Computed values

## trigonal AlCo<sub>3</sub>Fe<sub>2</sub> (space group P-3m1)
r2SCAN meta-GGA results
average volume per atom: 11.4 Å³ per atom

## tetragonal In<sub>3</sub>RhSc<sub>4</sub> (space group P4/mmm)
r2SCAN meta-GGA results
average volume per atom: 20.9 Å³ per atom